First-principles data

compound; space group; method; result
Mn5Fe(PO4)6; P1; r2SCAN+U; net spin moment 0.0 Bohr magnetons per atom
orthorhombic Rb2NaZnCl5; Cmc2_1, orthorhombic; r2SCAN+rVV10; "shortest Zn–Cl bond length 2.23 Å; shortest Na–Cl bond length 2.68 Å; shortest Rb–Cl bond length 3.16 Å"
monoclinic Ca2Ir2Zn3Al; Cm, monoclinic; r2SCAN; atomic volume 19 Å³/atom
trigonal LiPdIrF6; P-31c, trigonal; HSE06; calculated electronic band gap 2.5 eV
monoclinic Ag3MoBr2Cl6; C2/m, monoclinic; r2SCAN+U+rVV10; "Br quadrupolar coupling magnitude 255 MHz; highest Br NQR frequency 130 MHz"
rhombohedral HgIn4As4Se; R3m, rhombohedral; r2SCAN+rVV10; "principal EFG component Vzz at the Se site 7.42 ×10²¹ V/m²; selenium electric field gradient (EFG) asymmetry parameter 0.00"
MnFeRuGe; F-43m; r2SCAN; "elastic tensor component C11 225 GPa; elastic tensor component C12 129 GPa; elastic tensor component C44 130 GPa"
tetragonal HfPt2Cu; P4/mmm, tetragonal; r2SCAN; worst-axis ρ0λ 38.6 ×10⁻¹⁶ Ω m²
monoclinic Ni3Cu; C2/m, monoclinic; r2SCAN; formation energy per atom 0.0 eV per atom
tetragonal Pt6ZnIn; P4/mmm, tetragonal; r2SCAN; "elastic tensor component C11 291 GPa; elastic tensor component C12 197 GPa; elastic tensor component C13 195 GPa; elastic tensor component C33 288 GPa; elastic tensor component C44 92.2 GPa; elastic tensor component C66 92.9 GPa"
Ag2As2O7; C2/c; r2SCAN; "O 2p orbital occupancy per atom 5.0; O 2p-band center vs. VBM (occupied states) -3.37 eV"
monoclinic C10H16N2O4; P2_1, monoclinic; r2SCAN+rVV10; "C 2p orbital occupancy per atom 2.9; C 2p-band center vs. VBM (occupied states) -4.35 eV; H 1s orbital occupancy per atom 0.6; H 1s-band center vs. VBM (occupied states) -5.29 eV; O 2p orbital occupancy per atom 4.6; O 2p-band center vs. VBM (occupied states) -3.28 eV"
rhombohedral Y8PtP3Se4; R-3m, rhombohedral; r2SCAN; "ħω_p (intraband, unscreened) 1.99 eV; lowest volume plasmon energy Ep 16.23 eV; percentage of solar radiation absorbed by an opaque slab 61 %; visible light transmittance of a 10 nm film 65 %; width of the hyperbolic region 0.00 eV; average interband ε₂ between 800 and 2500 nm 18"
monoclinic LiAm(CO3)2; C2/c, monoclinic; r2SCAN shifted to the HSE06 gap; "long-wavelength refractive index 1.74; optical dielectric constant 3.01; refractive index n (λ = 589 nm) 1.76; optical anisotropy Δn in the long-wavelength limit 0.165; Δn(589 nm) 0.179; Abbe no. 36"
orthorhombic ordered Ba2.5Sr1.5Au; Ibam, orthorhombic; r2SCAN; net spin moment 0.0 Bohr magnetons per atom
orthorhombic LiPaTiSe4; Imma, orthorhombic; r2SCAN+rVV10; "magnitude of ms(Pa) with SOC 0.51 μB; magnitude of ms(Ti) with SOC 1.08 μB; net spin moment with SOC 1.93 μB per formula unit"